Formula	Case	Method	Remark	Result
the gas-phase dissociation C2F3 → CF2 + CF	parent molecule: trifluorovinyl radical	ωB97M-V//ωB97X-D3(BJ)	not checked against measurements	bond dissociation energy at 0 K 2.67 eV
process e⁻ + ReO3(NH2) → ReO3 + NH2⁻ (dissociative attachment, gas phase)	-	r²SCAN-D4//ωB97X-D3(BJ)	not checked against measurements	thermochemical threshold energy at 0 K 3.51 eV
amorphous indium gallium zinc oxide with an atomic ratio of In:Ga:Zn = 3:1:2	H atom (of a hydroxyl; nearest O at 0.988 and 1.72 Å; its O has In at 2.11 Å (which has 5 O), In at 2.14 Å (6 O)) at interstitial H (charge +1; as a hydroxyl; nearest metals In at 2.4 Å, In at 2.6 Å, In at 2.8 Å, In at 2.9 Å and In at 3.4 Å)	LAK on r²SCAN geometries	such values missed their lab check, which had only other elements; a learned potential made the glass	quadrupole coupling C_Q of ²H 0.222 MHz; field-gradient asymmetry η 0.09
α-quartz silica	vanadium substitutional on Si, global-minimum configuration found for each charge state	hybrid DFT (HSE06)	the supercell may bias an open shell's anisotropy; not checked against measurements	transition level above the valence band top at a hydrostatic volume change of -1.5% (0/-1) 4.885 eV; transition level above the valence band top at a hydrostatic volume change of +1.5% (0/-1) 4.851 eV; transition level above the valence band top at -2% biaxial strain in the (001) plane (0/-1) 4.901 eV; transition level above the valence band top at +2% biaxial strain in the (001) plane (0/-1) 4.818 eV; transition level above the valence band top at -1% strain under uniaxial stress along [100] in the most favourable orientation (0/-1) 4.868 eV; transition level above the valence band top at +1% strain under uniaxial stress along [100] in the most favourable orientation (0/-1) 4.843 eV
a-InGaZnO4 (low density, 5.24 g/cc)	O atom (bonded to 2 In and 2 Ga; to 1 In and 2 Ga without the defect; 2.50 Å from the defect) at interstitial H (charge -1; as H on metal; nearest metals Ga at 1.6 Å, In at 2.0 Å, Ga at 2.9 Å, Ga at 3.1 Å and Ga at 3.1 Å)	LAK on r²SCAN geometries	such values missed their lab check; a learned potential made the glass; usually not the lowest form at this charge	quadrupole coupling C_Q of ¹⁷O -1.91 MHz
Hf(NMe2)4 adsorbed on a free monolayer of MoS2	undissociated, 0.72 molecules/nm²	rev-vdW-DF2//r²SCAN+rVV10	not checked against measurements	adsorption energy (negative if bound) -0.67 eV
loss of one F atom from adsorbed PF3 to the Al/Ni-terminated NiAl(110) surface, leaving PF2* and F*	-	optB88-vdW//rev-vdW-DF2	not checked against measurements	reaction energy (each species adsorbed separately) -0.19 eV
the gas-phase reaction WF6 + SiF(OH)(OSiH3)2 → W(OSiF(OSiH3)2)F5 + HF	second reactant: a molecular model of a silanol beside a fluoride; surface modeled: silica	transition-state theory with Eckart tunneling on ωB97M-V//ωB97X-D3(BJ)	not checked against measurements	log10 of the rate constant in cm³ molecule⁻¹ s⁻¹ (100 °C, high-pressure limit) -24.4; log10 of the rate constant in cm³ molecule⁻¹ s⁻¹ (200 °C, high-pressure limit) -22.7; log10 of the rate constant in cm³ molecule⁻¹ s⁻¹ (300 °C, high-pressure limit) -21.6; log10 of the rate constant in cm³ molecule⁻¹ s⁻¹ (400 °C, high-pressure limit) -20.8
gas-phase ion-pair formation e⁻ + TiF4(OMe2) → TiF3(OMe2)⁺ + F⁻ + e⁻	-	PBE0-D3(BJ)//ωB97X-D3(BJ)	not checked against measurements	thermochemical threshold energy at 0 K 9.02 eV
perovskite SrTiO3 with 1 La for Sr and 1 Al for Ti in 4 formula units	lowest arrangement found, (001) film at +1% biaxial strain, space group P1	r²SCAN+rVV10	not checked against measurements; for one orientation of the dopants	effective coordination number of La 10.9; largest displacement of La from its ideal site 0.10 Å; mean bond length of Ti 1.954 Å; shortest bond of Ti 1.915 Å; effective coordination number of Ti 6; largest displacement of Ti from its ideal site 0.04 Å
wurtzite AlN with Ca on 16.7% of the cation sites and Si on 16.7% of the cation sites	(0001) film at +1% biaxial strain, one quasi-random Al32Ca8Si8N48 cell	DFT (LDA)	not checked against measurements	lattice constant a 3.193 Å; lattice constant c 4.998 Å
reaction Ta((CH3)3CN)(N(CH3)2)3* → Ta((CH3)3CN)(CH3NCH2)(N(CH3)2)2* + H* on N-terminated ε-TaN(10-11)	-	harmonic transition-state theory on r²SCAN+rVV10//rev-vdW-DF2	the same calculation in rev-vdW-DF2 missed its lab check on barriers	log10 of the forward rate constant in s⁻¹ (200 °C) 11.9; log10 of the forward rate constant in s⁻¹ (300 °C) 12.1; log10 of the forward rate constant in s⁻¹ (400 °C) 12.3; log10 of the backward rate constant in s⁻¹ (300 °C, per site at unit coverages) 1.4; log10 of the reaction probability per collision from the gas (300 °C) 0.0
Er-doped monoclinic Hf0.5Zr0.5O2 (P21/c) with Er on 6.25% of cation sites and charge-compensating vacancies on 1.56% of O sites	0 GPa, Hf15Zr15Er2O63 quasirandom supercell, single configuration	r²SCAN+rVV10	not checked against measurements	Hill bulk modulus 191 GPa; Hill shear modulus 93 GPa
an isolated pair of neutral Li and Ni atoms	lowest electronic state found, the interaction energy over the bare nuclei's repulsion	scalar-relativistic r²SCAN	not checked against measurements	screening function (0.7 Å apart) 0.0340; screening function (0.8 Å apart) 0.0222; screening function (0.9 Å apart) 0.0144; screening function (1 Å apart) 0.00947; screening function (1.1 Å apart) 0.00633; screening function (1.2 Å apart) 0.00434
OSiO adsorbed on Ni-terminated δ-Ni2Si(100) (axes b < a < c)	-	rev-vdW-DF2	-	net Bader charge on the adsorbate -0.88 e; work function change on adsorption (one adsorbate per 1.05 nm²) 0.49 eV; highest harmonic wavenumber of the adsorbate 982 cm-1
gas-phase dissociative electron attachment e⁻ + Ru(cod)(CO)2 → Ru(CO)2⁻ + cod	cod: 1,5-cyclooctadiene	PBE0-D3(BJ)//ωB97X-D3(BJ)	not checked against measurements	thermochemical threshold energy at 0 K 1.38 eV
clean α-Al2O3(0001) surface	ordered monolayer of the phosphonic acid C18H39O3P (R-PO(OH)2 → RPO3H* + H*, R = octadecyl, H* on a surface anion), 2.56 molecules per square nanometre, with 1 in the computational cell	rev-vdW-DF2	this kind of calculation missed its lab check; such changes were mostly too negative; protons moved, so the layer isn't quite the equation's product; includes a rearrangement of the surface	change in work function on coating (the step in the vacuum level, with no band bending) -0.33 eV
elementary step Ir(C2H5)Cl2* + H* → IrCl2* + C2H6* on Ir(111)	-	harmonic transition-state theory on r²SCAN+rVV10//rev-vdW-DF2	the same calculation in rev-vdW-DF2 missed its lab check on barriers	log10 of the forward rate constant in s⁻¹ (200 °C, per site at unit coverages) 5.0; log10 of the forward rate constant in s⁻¹ (300 °C, per site at unit coverages) 6.4; log10 of the forward rate constant in s⁻¹ (400 °C, per site at unit coverages) 7.4
reaction P2* → 2 P* on Ru/Si-terminated CsCl-type RuSi(110)	-	rev-vdW-DF2	this method missed its lab check	activation barrier from the adsorbed reactant 0.44 eV
aqueous half-reaction [Fe(CN)(H2O)5]²⁺ + e⁻ ⇌ [Fe(CN)(H2O)5]⁺	ligand, in any protonation state: cyanide	r²SCAN-D4/SMD//B3LYP-D4 with no outer waters and a literature proton hydration energy	the same calculation in ωB97M-V/SMD missed its lab check; the method's mean absolute error on like measurements is 0.26 V	standard reduction potential vs SHE 1.05 V
amorphous gallium zinc oxide with an atomic Ga:Zn ratio of 1:1	Zn atom (neighbours O at 1.92, 1.95 and 1.96 Å; H at 1.63 Å; nearest metal Zn at 2.99 Å; 1.63 Å from the defect) at an O vacancy holding two H (charge +2; as one H on metal and a hydroxyl; the missing O was bonded to 2 Ga and 1 Zn; nearest metals Ga at 1.7 Å, Ga at 2.1 Å, Zn at 2.2 Å, Zn at 3.3 Å and Zn at 3.5 Å)	LAK on r²SCAN geometries	such values missed their lab check; a learned potential made the glass	quadrupole coupling C_Q of ⁶⁷Zn 19.7 MHz; field-gradient asymmetry η 0.70
adsorbed HfBr4 on bare W(110)	undissociated, 0.88 molecules/nm²	rev-vdW-DF2	the same calculation in r2SCAN+rVV10 missed its lab check; at best metastable, as a reacted form is lower in r2SCAN+rVV10	adsorption energy (negative if bound) -3.23 eV
isolated system of one neutral neon atom and one neutral indium atom	lowest state found, E_int/Vnn, with Vnn the nuclear repulsion energy	scalar-relativistic r²SCAN	not checked against measurements	screening function (1.8 Å apart) 0.000696; screening function (2 Å apart) 0.000360; screening function (2.2 Å apart) 0.000187; screening function (2.4 Å apart) 9.5e-05; screening function (2.6 Å apart) 4.54e-05; screening function (2.8 Å apart) 1.89e-05
amorphous indium gallium zinc oxide with an atomic ratio of In:Ga:Zn = 2:1:2	Zn atom (bonded to 4 O; 3.07 Å from the defect) at an O vacancy holding two H (charge 0; as two H on metals; the missing O was bonded to 2 In and 2 Zn; nearest metals In at 2.2 Å, In at 2.2 Å, Zn at 2.6 Å, Zn at 3.1 Å and In at 3.7 Å)	HSE06 on r²SCAN geometries	such values missed their lab check; a learned potential made the glass	quadrupole coupling C_Q of ⁶⁷Zn 25.7 MHz